According to B3LYP-D4/C-PCM, the aqueous cleavage of the In-O bond of In(OH)2(H2O)-OZn(OH)(H2O)2 (a cluster model of an oxide of In, Ga, Zn or Sn, such as IGZO or ITO) by HF with H3O⁺ (microsolvated by 3 additional H2O, c(preassociated etchant) = 1 mol/L, entering ligand first adds to the metal center) (remark: this method missed its lab check; the metal has fewer neighbors than in many solids, so may react far more easily than its film; the metal may hold too few waters; ωB97M-V's barriers on metals are below measured ones; forms with a further bridge, which can be much lower, were left out) has a Gibbs free energy increase at 25 °C between the two points that define the ωB97M-V barrier of 43.8 kJ/mol.

At the B3LYP-D4/C-PCM level, Ta–O bond cleavage in TaO(OH)2-OTaO(OH)2 (a cluster model of Ta2O5) by F⁻ in aqueous solution (2 added explicit waters, c(etchant) = 1 mol/L, via initial addition of the new group to the metal) (remark: this method missed its lab check; rough, as its top isn't a saddle; the metal has fewer neighbors than in many solids, so may react far more easily than its film; the metal may hold too few waters; ωB97M-V's barriers on metals are below measured ones; forms with a further bridge, which can be much lower, were left out) shows a Gibbs free energy increase at 25 °C between the two points that define the ωB97M-V barrier of 35.1 kJ/mol.